Calculated properties

| Crystal | Space group | System | Theory | Result |
|---|---|---|---|---|
| BaSnS3 (barium tin sulfide) | Pnma, No. 62 | - | AMSET without the carriers' screening of phonons (r2SCAN's bands fitted to HSE06's, with spin-orbit coupling) | fraction of hole scattering due to polar phonons in the pure crystal at 900 K 97 %; p-type power factor anisotropy at 900 K (AMSET, best-axis peak over worst-axis value at the same doping) 12.9; maximum p-type power factor along the best axis at 900 K from AMSET 9.3 μW/(cm K²); p-type conductivity at p = 10¹⁹ cm⁻³ and 900 K (AMSET) 3 S/cm; AMSET carrier mobility at a p-type doping level of 10¹⁹ cm⁻³ and T = 900 K 2 cm² V⁻¹ s⁻¹ |
| CsSn2(AsO4)3 | R-3, No. 148 | temperature: 900, bands: hse06, carriers: holes, doping: 19 | AMSET without the carriers' screening of phonons (r2SCAN's bands fitted to HSE06's, with spin-orbit coupling) | fraction of hole scattering due to polar phonons in the pure crystal at 900 K 85 %; inverse hole lifetime due to polar phonons in the impurity-free crystal at 900 K 640.5 per ps; thermoelectric power from AMSET for 10¹⁹ holes/cm³ at 900 K 659 μV K⁻¹ |
| BaCu2GeS4 | P3121 | - | AMSET without the carriers' screening of phonons (r2SCAN's bands fitted to HSE06's, with spin-orbit coupling) | fraction of hole scattering due to polar phonons in the pure crystal at 900 K 99 %; p-type power factor anisotropy at 900 K (AMSET, best-axis peak over worst-axis value at the same doping) 1.7; maximum p-type power factor along the best axis at 900 K from AMSET 5.4 μW/(cm K²); p-type conductivity at p = 10¹⁹ cm⁻³ and 900 K (AMSET) 5 S/cm; AMSET carrier mobility at a p-type doping level of 10¹⁹ cm⁻³ and T = 900 K 3 cm² V⁻¹ s⁻¹ |
| hexagonal antiperovskite Ba3SbN | - | - | AMSET without the carriers' screening of phonons (r2SCAN's bands fitted to HSE06's, with spin-orbit coupling) | fraction of hole scattering due to polar phonons in the pure crystal at 900 K 98 %; p-type power factor anisotropy at 900 K (AMSET, best-axis peak over worst-axis value at the same doping) 1.5; maximum p-type power factor along the best axis at 900 K from AMSET 4.8 μW/(cm K²); p-type conductivity at p = 10¹⁹ cm⁻³ and 900 K (AMSET) 16 S/cm; AMSET carrier mobility at a p-type doping level of 10¹⁹ cm⁻³ and T = 900 K 10 cm² V⁻¹ s⁻¹ |
| Cu2GaAlSe4 | I-4 | - | AMSET without the carriers' screening of phonons (r2SCAN's bands fitted to HSE06's, with spin-orbit coupling) | fraction of hole scattering due to polar phonons in the pure crystal at 900 K 95 %; p-type power factor anisotropy at 900 K (AMSET, best-axis peak over worst-axis value at the same doping) 1.2; maximum p-type power factor along the best axis at 900 K from AMSET 29.9 μW/(cm K²); p-type conductivity at p = 10¹⁹ cm⁻³ and 900 K (AMSET) 18 S/cm; AMSET carrier mobility at a p-type doping level of 10¹⁹ cm⁻³ and T = 900 K 12 cm² V⁻¹ s⁻¹ |
| Na2PtC2 (sodium platinum carbide) | P-3m1, No. 164 | - | AMSET without the carriers' screening of phonons (r2SCAN's bands fitted to HSE06's, with spin-orbit coupling) | fraction of hole scattering due to polar phonons in the pure crystal at 900 K 90 %; p-type power factor anisotropy at 900 K (AMSET, best-axis peak over worst-axis value at the same doping) 369.1; maximum p-type power factor along the best axis at 900 K from AMSET 126.1 μW/(cm K²); p-type conductivity at p = 10¹⁹ cm⁻³ and 900 K (AMSET) 23 S/cm; AMSET carrier mobility at a p-type doping level of 10¹⁹ cm⁻³ and T = 900 K 10 cm² V⁻¹ s⁻¹ |
| La2GeCl2 | P-3m1, No. 164 | - | AMSET without the carriers' screening of phonons (r2SCAN's bands fitted to HSE06's, with spin-orbit coupling) | fraction of hole scattering due to polar phonons in the pure crystal at 900 K 93 %; p-type power factor anisotropy at 900 K (AMSET, best-axis peak over worst-axis value at the same doping) 39.0; maximum p-type power factor along the best axis at 900 K from AMSET 16.1 μW/(cm K²); p-type conductivity at p = 10¹⁹ cm⁻³ and 900 K (AMSET) 4 S/cm; AMSET carrier mobility at a p-type doping level of 10¹⁹ cm⁻³ and T = 900 K 2 cm² V⁻¹ s⁻¹ |
| Ag7Te2Br3 | Cmc2_1, No. 36 | - | AMSET without the carriers' screening of phonons (r2SCAN's bands fitted to HSE06's, with spin-orbit coupling) | fraction of hole scattering due to polar phonons in the pure crystal at 900 K 90 %; p-type power factor anisotropy at 900 K (AMSET, best-axis peak over worst-axis value at the same doping) 18.9; maximum p-type power factor along the best axis at 900 K from AMSET 5.6 μW/(cm K²); p-type conductivity at p = 10¹⁹ cm⁻³ and 900 K (AMSET) 2 S/cm; AMSET carrier mobility at a p-type doping level of 10¹⁹ cm⁻³ and T = 900 K 1 cm² V⁻¹ s⁻¹ |
| InGaN2 | I-42d | - | AMSET without the carriers' screening of phonons (r2SCAN's bands fitted to HSE06's, with spin-orbit coupling) | fraction of hole scattering due to polar phonons in the pure crystal at 900 K 93 %; p-type power factor anisotropy at 900 K (AMSET, best-axis peak over worst-axis value at the same doping) 1.1; maximum p-type power factor along the best axis at 900 K from AMSET 29.5 μW/(cm K²); p-type conductivity at p = 10¹⁹ cm⁻³ and 900 K (AMSET) 10 S/cm; AMSET carrier mobility at a p-type doping level of 10¹⁹ cm⁻³ and T = 900 K 7 cm² V⁻¹ s⁻¹ |
| Ba3SbBO3 | P6_3/mmc, No. 194 | - | AMSET without the carriers' screening of phonons (r2SCAN's bands fitted to HSE06's, with spin-orbit coupling) | fraction of hole scattering due to polar phonons in the pure crystal at 900 K 96 %; p-type power factor anisotropy at 900 K (AMSET, best-axis peak over worst-axis value at the same doping) 11.1; maximum p-type power factor along the best axis at 900 K from AMSET 7.6 μW/(cm K²); p-type conductivity at p = 10¹⁹ cm⁻³ and 900 K (AMSET) 2 S/cm; AMSET carrier mobility at a p-type doping level of 10¹⁹ cm⁻³ and T = 900 K 1 cm² V⁻¹ s⁻¹ |
| Na2MgSiO4 | Pc | - | AMSET without the carriers' screening of phonons (r2SCAN's bands fitted to HSE06's, with spin-orbit coupling) | fraction of hole scattering due to polar phonons in the pure crystal at 900 K 85 %; p-type power factor anisotropy at 900 K (AMSET, best-axis peak over worst-axis value at the same doping) 2.3; maximum p-type power factor along the best axis at 900 K from AMSET 0.6 μW/(cm K²); p-type conductivity at p = 10¹⁹ cm⁻³ and 900 K (AMSET) 0.00 S/cm; AMSET carrier mobility at a p-type doping level of 10¹⁹ cm⁻³ and T = 900 K 0.0 cm² V⁻¹ s⁻¹ |
| MgZrN2 (magnesium zirconium nitride) | I4_1/amd, No. 141 | - | AMSET without the carriers' screening of phonons (r2SCAN's bands fitted to HSE06's, with spin-orbit coupling) | fraction of hole scattering due to polar phonons in the pure crystal at 900 K 98 %; p-type power factor anisotropy at 900 K (AMSET, best-axis peak over worst-axis value at the same doping) 1.8; maximum p-type power factor along the best axis at 900 K from AMSET 19.0 μW/(cm K²); p-type conductivity at p = 10¹⁹ cm⁻³ and 900 K (AMSET) 14 S/cm; AMSET carrier mobility at a p-type doping level of 10¹⁹ cm⁻³ and T = 900 K 9 cm² V⁻¹ s⁻¹ |